Computed values

Crystal & Symmetry & Functional & Result \\
\hline
orthorhombic Ba$_7$Pd$_2$In$_2$ & Cmmm, no. 65 & r²SCAN & ε′(633 nm) -1.1; ε″(633 nm) 10 \\
tetragonal Rb$_4$RhO$_4$ & I4/m, no. 87 & r²SCAN & nearest-neighbour bond length d(Rh–O) 1.92 Å; nearest-neighbour bond length d(Rb–O) 2.85 Å \\
orthorhombic CuMgPtO$_4$ & Imma, no. 74 & r²SCAN & mean atomic volume 11.1 Å3/atom \\
monoclinic AgCoSe$_4$ & P2/m, no. 10 & r²SCAN & imaginary dielectric function ε$_2$ (interband only) at 3 eV 15; imaginary dielectric function ε$_2$ (interband only) at 5 eV 3.2 \\